crystal & symmetry & system & theory & remark & result \\
\hline
Ni & Fm3̄m, cubic & foreign Cd atom on the (111) crystal face, Cd substituting for a mid-terrace surface Ni atom on unreconstructed vicinal (332), close-packed B-type steps (triangular microfacet), terrace width 11.3 Å, one Cd per 7.3 Å of step & PBEsol & - & magnetic moment of Cd 0.0 μB \\
amorphous multicomponent oxide with In, Ga and Zn cations in a mole ratio of 4:1:1 & - & O atom (neighbours In at 2.10 Å (which has 5 O), In at 2.15 Å (5 O), In at 2.18 Å (4 O); 2.34 Å from the defect) at an O vacancy holding one H (charge -1; as H on metal; the missing O was bonded to 2 In, 1 Ga and 1 Zn; nearest metals Zn at 1.8 Å, In at 1.8 Å, Zn at 2.5 Å, In at 2.7 Å and In at 3.5 Å) & LAK on r²SCAN geometries & such values missed their lab check; a learned potential made the glass; it may ionize in a larger cell; metals trap two of the electrons, and in HSE06 such forms are almost never as stable as charge +1 & quadrupole coupling C_Q of ¹⁷O 5.45 MHz; field-gradient asymmetry η 0.20 \\